First-principles data

crystal & functional & remark & calculated insulator gap [eV] \\
\hline
amorphous ZrO2 on top of GaN & dielectric-dependent PBE0 & a learned potential made the glass & 5.447 \\
amorphous SiTiO4 on top of InGaP2 & dielectric-dependent PBE0 & a learned potential made the glass; this method failed its lab check & 6.579 \\